First-principles data

Compound & Symmetry & Case & Theory & Remark & Result \\
\hline
the gas-phase dissociative electron attachment e⁻ + S2F10 → SF5⁻ + SF5 & - & parent molecule: disulfur decafluoride & r2SCAN-D4//ωB97X-D3(BJ) & not checked against measurements & thermochemical threshold energy at 0 K -2.50 eV \\
NbN & P-6m2, no. 187 & solute Ru atoms, rich limits from the elemental reference phases or the onset of spontaneous vacancy formation, neglecting secondary compound phases & RPBE on r2SCAN geometries & the same calculation in r2SCAN missed its lab check & equilibrium activation energy of diffusion by Nb vacancies, from its most stable site (Nb-rich) 5.04 eV; equilibrium activation energy of diffusion by Nb vacancies, from its most stable site (N-rich) 3.13 eV \\
zinc-blende AlAs & F-43m, no. 216 & Zn at an interstitial site, defects of charge +2 at 1 × 10²⁰ cm⁻³, no scattering by free electrons or holes & HSE06 (partly with r2SCAN force constants) + T-matrix and Boltzmann transport & the same calculation in r2SCAN missed its lab check on dopants that give free carriers; the defect's scattering is probably a little low & mean phonon-defect scattering rate (0.5 THz) 0.015 ns⁻¹; mean phonon-defect scattering rate (1 THz) 0.34 ns⁻¹; mean phonon-defect scattering rate (1.5 THz) 3.1 ns⁻¹; mean phonon-defect scattering rate (2 THz) 31 ns⁻¹; mean phonon-defect scattering rate (3 THz) 80 ns⁻¹; mean phonon-defect scattering rate (4 THz) 79 ns⁻¹ \\
reaction Hf(HN(CH3)2)(N(CH3)2)2(NH)* → Hf(N(CH3)2)2(NH)* + HN(CH3)2* on Hf/N-terminated HfN(100) & - & - & harmonic transition-state theory on optB88-vdW//rev-vdW-DF2 & the same calculation in rev-vdW-DF2 missed its lab check on barriers; the program warned about an electronic state & log10 of the forward rate constant in s⁻¹ (200 °C) 1.3; log10 of the forward rate constant in s⁻¹ (300 °C) 3.4; log10 of the forward rate constant in s⁻¹ (400 °C) 4.8; log10 of the backward rate constant in s⁻¹ (300 °C, per site at unit coverages) 3.5 \\
*MoOCl4 + *B → *MoOCl3 + *BCl on Mo(321) & - & - & harmonic transition-state theory on RPBE//rev-vdW-DF2 & a much lower path may exist; only an estimate, as no saddle converged; further bonds break past the saddle & log10 of the forward rate constant in s⁻¹ (200 °C, per site at unit coverages) -5.8; log10 of the forward rate constant in s⁻¹ (300 °C, per site at unit coverages) -2.6; log10 of the forward rate constant in s⁻¹ (400 °C, per site at unit coverages) -0.3; log10 of the backward rate constant in s⁻¹ (300 °C, per site at unit coverages) -11.2 \\
Rh(111) with adsorbed CH2CHCHCO & - & - & rev-vdW-DF2 & - & zero-point energy change on adsorption 0.04 eV; net Bader charge on the adsorbate -0.46 e; work function change on adsorption (one adsorbate per 1.01 nm²) -0.49 eV; highest harmonic wavenumber of the adsorbate 3084 cm-1 \\
gaseous Rh(NH3)⁺ & - & cation of: amminerhodium & ωB97M-V//ωB97X-D3(BJ) & - & ground-state spin multiplicity 3 \\
Si & Fd-3m, no. 227 & cleavage fracture along a (111) sheet of H_i defects, Γ_H = 7.8 nm⁻² (1 per primitive 2D cell), cell charge q = 0, cleaved between atomic planes spaced by 2.36 Å & r²SCAN & the guests' form in the crystal is probably only metastable & rigid separation energy (at a rigid opening of 2.2 Å) 0.509 J/m²; rigid separation energy (rigidly separated, far apart) 0.530 J/m² \\
second transition state in the aqueous cleavage of the Ga-Sb bond of GaCl2(H2O)-SbH2 (a cluster model of GaSb) by acid hydrolysis with H3O⁺ & - & 3 further explicit waters, etchant at 1 mol/L, hydrolysis; at this point: Ga-Sb breaks & ωB97M-V/SMD//B3LYP-D4 & - & Ga-Sb Wiberg bond order (bond to the leaving group) 0.59; intrinsic atomic orbital charge on the central Ga 0.90 e; intrinsic atomic orbital charge on the leaving Sb 0.62 e \\
splitting of surface-bound MoO2Br2 into surface-bound MoOBr2 and one oxygen adatom on the (001) face of beta-Mo2N terminated by molybdenum and nitrogen & - & - & harmonic transition-state theory on optB88-vdW//rev-vdW-DF2 & the same calculation in rev-vdW-DF2 missed its lab check on barriers; it probably has a faster way to split; further bonds break past the saddle & log10 of the forward rate constant in s⁻¹ (200 °C) -3.3; log10 of the forward rate constant in s⁻¹ (300 °C) -0.3; log10 of the forward rate constant in s⁻¹ (400 °C) 1.7; log10 of the backward rate constant in s⁻¹ (300 °C, per site at unit coverages) 10.1; log10 of the reaction probability per collision from the gas (300 °C) 0.0 \\
Si3N4 (amorphous, 4.3 F and 4.3 NH per nm² of surface) & - & reaction N-H* + RuO4 → N-RuO3(OH)*, lateral cell area: 1.16 nm² & optB88-vdW//r2SCAN+rVV10 & r2SCAN+rVV10 missed its lab check on barriers; a lower path may exist; its edge-sharing tetrahedra may be unusually reactive; one patch of a glass that a learned potential made; the slab has a lower form & activation barrier (from the adsorbed state) 1.85 eV; transition-state energy (relative to the separated reactants) 1.23 eV \\
amorphous In-Ga-Zn-O (In:Ga:Zn = 5:1:3) & - & O atom (bonded to 3 In and 1 Zn; 3.83 Å from the defect) at interstitial H (charge -1; as H on metal; nearest metals Zn at 1.7 Å, In at 1.8 Å, Zn at 2.6 Å, Zn at 3.1 Å and Ga at 3.2 Å) & r²SCAN & not checked against measurements; a learned potential made the glass; usually not the lowest form at this charge; without the cell's charged background, about 0.2 eV higher per unit of positive charge; with the core hole its sign may differ & initial-state O 1s binding-energy shift (relative to its element's mean in the defect-free film) 0.34 eV; initial-state O 1s binding-energy shift (relative to the same atom without the defect) 0.12 eV \\
a-SiO2 (4.1 OH/nm²) & - & N atom (in C10H31N5Ta; bonded to 2 C and Ta; one of 4 alike) of reacted Ta(NMe2)5 (turned into C10H31N5Ta (with H from the slab, on O)), adsorption density 0.69 nm⁻² & HSE06 ΔSCF on r2SCAN+rVV10 geometries & not checked against measurements; one small patch, and a learned potential made the glass; the surface is metastable, as it has a lower form; other products may be lower & core-level N 1s binding-energy shift (relative to N bonded to 2 C and Ta in gaseous Ta(NMe2)5, the mean over its unlike such atoms) -0.14 eV \\
bulk InP (F-43m) in which 3.12% of the indium sites are occupied by silicon (impurity density 6.1×10²⁰ cm⁻³) & - & without spin-orbit coupling, r2SCAN+rVV10 cell size and shape kept as before doping, periodically spaced neutral dopants & LAK on r2SCAN geometries & the same calculation in HSE06 missed its lab check; the sampled k-points may miss some valleys & rise of the absorption edge (undoped host with as many electrons in jellium) 0.883 eV; optical effective mass (undoped host with as many electrons in jellium) 0.292 m_e; unscreened plasma energy (undoped host with as many electrons in jellium) 1.70 eV \\
gaseous GaFI2⁻ & - & doublet, anion of: fluorodiiodogallium & ωB97X-D3(BJ) & - & zero-point energy 0.080 eV \\
isolated neutral Ca–Sn diatomic system & - & lowest electronic state found, relative to the separated-atom limit & scalar-relativistic LDA & not checked against measurements & interaction energy (2 Å apart) 2.760 eV; interaction energy (2.2 Å apart) 0.579 eV; interaction energy (2.4 Å apart) -0.826 eV; interaction energy (2.6 Å apart) -1.574 eV \\
the aqueous cleavage of the Si-H bond of Si(SiH3)3-H (a cluster model of silicon) by OH⁻ & - & 3 further explicit waters, etchant at 1 mol/L, associative path & ωB97M-V/SMD//B3LYP-D4 & this method missed its lab check; the change with temperature is unreliable & Gibbs energy barrier at 80 °C (largest rise from the reactants or any minimum reached first) 86.3 kJ/mol; log10 of the Eyring rate per bond in s⁻¹ (80 °C, 1 mol/L of etchant) 0.1 \\
an adlayer of CH3C on N/Ti-terminated TiN(100) & - & 1.07 nm² cell & rev-vdW-DF2 & not checked against measurements & mean formation energy per adsorbate (0.9 per nm², against CH4(g) and H2(g)) 2.96 eV; mean formation energy per adsorbate (1.9 per nm², against CH4(g) and H2(g)) 2.96 eV; mean formation energy per adsorbate (3.7 per nm², against CH4(g) and H2(g)) 2.94 eV; mean formation energy per adsorbate (4.7 per nm², against CH4(g) and H2(g)) 2.97 eV; mean formation energy per adsorbate (5.6 per nm², against CH4(g) and H2(g)) 2.97 eV; mean formation energy per adsorbate (6.5 per nm², against CH4(g) and H2(g)) 3.02 eV \\
the reaction Ru(C2H5)Cp(CO)2* + H* → Ru(C2H5)(CO)2* + CpH* on Ru(0001) precovered with 7.5 H per nm² & - & 1.59 nm² cell & optB88-vdW//rev-vdW-DF2 & the same calculation in rev-vdW-DF2 missed its lab check on clean surfaces' barriers; a lower path, on which other bonds change too, may exist; DFT didn't follow the whole path; the clean surface's cell may differ in width; the clean surface's value is doubtful & energy of the transition state less that on the clean surface, both relative to the gas 0.71 eV \\
pristine W(110) & - & reaction HfCp(NMe2)3 → Hf(C5H5)(NMe2)2* + NMe2* (HfCp(NMe2)3 = (cyclopentadienyl)tris(dimethylamido)hafnium) at a full inhibitor layer of trimethoxy(propyl)silane (bound by Si(nPr)(OMe)3 → SiC5H13O2* + CH2O* + ½ H2; 2.0 per nm²), lateral cell area: 1.48 nm² & rev-vdW-DF2//r2SCAN+rVV10 & not checked against measurements; from a constrained structure, not a true saddle; the inhibitors move aside, over an unknown barrier & transition-state energy (relative to the separated reactants) 3.38 eV; activation barrier (from the adsorbed state) 4.20 eV; shift of the transition-state energy by the inhibitor (inhibited less uninhibited surface, each at its best site) 5.76 eV \\
zircon (ZrSiO4) & - & In replacing Zr & DD-RSH-CAM & a lower state may be missing; a charge may not be stable; this method missed its lab check on levels & emission width at 300 K (electron capture at charge 0) 0.84 eV \\
beta-Ga2O3 & C2/m, no. 12 & Mn replacing Ga, charge 0, spin 2, on the Ga site with 6 O at a mean 2.00 Å, about C1 symmetry, nucleus: O with 3 Ga at 1.84 to 2.03 Å and 1 Mn at 2.21 Å, 2.21 Å from the atom with the most spin & PBEsol on HSE06 geometries & - & isotropic ¹⁷O hyperfine coupling a -13.8 MHz; axial ¹⁷O hyperfine coupling b (A∥ = a + 2b) -2.47 MHz; net spin on the atom (in its Voronoi cell) 0.068 electrons \\
adsorbate-free InP(110) & - & reaction SiH4(g) → SiH3* + H* (dissociative adsorption; SiH3 goes to the P atom and H to the In atom) at two bonded surface atoms (bare In and bare P), periodic cell with a 1.47 nm² cross section & HSE06-D3(BJ)//r2SCAN+rVV10 & r2SCAN+rVV10 missed its lab check on barriers & activation barrier (from the adsorbed state) 1.20 eV; transition-state energy (relative to the separated reactants) 0.75 eV; reverse barrier 1.64 eV; overall barrier (largest rise from any state to a later one) 1.20 eV \\
low-density a-InGaZnO4 (ρ = 4.75 g/cm³) & - & O atom (bonded to 2 Ga and 1 Zn; 2.82 Å from the defect) at an O vacancy (charge 0; the missing O was bonded to 1 In and 2 Zn; nearest metals In at 2.0 Å, Zn at 2.2 Å, Zn at 2.6 Å, Ga at 3.1 Å and Ga at 3.3 Å) & r²SCAN & such values missed their lab check; a learned potential made the glass; includes a lasting rearrangement of the glass & quadrupole coupling C_Q of ¹⁷O 4.45 MHz; field-gradient asymmetry η 0.31 \\
first transition state in the aqueous cleavage of the Si-N bond of Si(OSiH3)3-NHSiH3 (a cluster model of silicon oxynitride) by water (helped by H3PO4) & - & 3 further explicit waters, etchant at 1 mol/L, associative path; at this point: Si-O forms & ωB97M-V/SMD//B3LYP-D4 & - & Si-N Wiberg bond order (bond to the leaving group) 0.51; intrinsic atomic orbital charge on the central Si 1.88 e; intrinsic atomic orbital charge on the leaving N -0.95 e; Si-O Wiberg bond order (forming bond) 0.21 \\
interstitial H in non-crystalline In-Zn oxide of metal ratio In:Zn = 1:2 & - & EF − E_CBM = 0, Δμ = 0 with respect to ½H2 & HISS & a learned potential made the glass; not checked against measurements; some of its traps are shallow in r2SCAN, and may ionise in a larger cell & standard deviation over sites of the formation energy (charge -1) 0.46 eV; standard deviation over sites of the formation energy (charge -1, counting only the hydride at -1) 0.41 eV \\
gaseous Rh(NH2) & - & name: amidorhodium & binary-encounter-Bethe (BEB) theory on Hartree-Fock orbitals with an ωB97M-V threshold & not checked against measurements; Hartree-Fock's electronic state may differ from DFT's & peak total electron-impact ionization cross section 9.26 Å²; electron energy at the peak of the ionization cross section 74 eV \\
gas-phase reaction ReO3(OiPr) → ReO3H + Me2CO & - & - & ωB97M(2)//PBE0-D3(BJ) & not checked against measurements & activation enthalpy at 298 K (one step) 204.6 kJ/mol \\
heavily N-doped 4H-SiC (P6_3mc) with 6.25% substitution on the C sublattice (3.0×10²¹ cm⁻³) & - & r2SCAN cell dimensions of the dopant-free crystal, periodic neutral dopants, k site 4-fold coordinated by Si, local point group 3m, spin-orbit effects excluded & LAK on r2SCAN geometries & the same calculation in HSE06 missed its lab check; another form is close in energy, and other methods may prefer it & calculated change in the band gap (undoped host with as many electrons in jellium) -0.080 eV; optical effective mass (undoped host with as many electrons in jellium) 0.517 m_e; unscreened plasma energy (undoped host with as many electrons in jellium) 2.84 eV \\
gas-phase reaction Al(iPr-amd)Cl2 → AlHCl2 + CH3CH(CH3)NC(CH3)NC(CH3)CH3 & - & iPr-amd: N,N'-diisopropylacetamidinate & RPBE//PBE0-D3(BJ) & not checked against measurements & reaction enthalpy at 298 K 241.3 kJ/mol \\
c-BP & - & Li at an interstitial site, q = +1, without phonon-carrier scattering & HSE06 (partly with r2SCAN force constants) + T-matrix and Boltzmann transport & the same calculation in r2SCAN missed its lab check on dopants that give free carriers & threshold defect concentration (lowering the lattice thermal conductivity at 300 K by 10%) 2.9e+19 cm⁻³; threshold defect concentration (lowering the lattice thermal conductivity at 300 K by 50%) 5.4e+20 cm⁻³ \\
c-In2O3 & - & complex of F replacing O and an O monovacancy, ground-state configuration along the migration path & HSE & the pair may not be bound; a rival form or path lies close; not checked against measurements & lowest principal value of the elastic dipole (positive if it expands the crystal) (charge +3, Fermi level at the valence band top) 4.2 eV; middle principal value of the elastic dipole (positive if it expands the crystal) (charge +3, Fermi level at the valence band top) 8.2 eV; highest principal value of the elastic dipole (positive if it expands the crystal) (charge +3, Fermi level at the valence band top) 9.5 eV \\